Simulation summary

According to r2SCAN+rVV10, RbGe (P-43n) has a bulk modulus B of 17 GPa. According to r2SCAN meta-GGA, Ta3Bi13H4 (Pmma) has a bulk modulus B of 36 GPa. At the r2SCAN+rVV10 level, AgAuO3 (silver gold oxide) (C2) shows a bulk modulus B of 107 GPa. According to r2SCAN+rVV10, K3Se3Cl (Amm2) has a bulk modulus B of 19 GPa.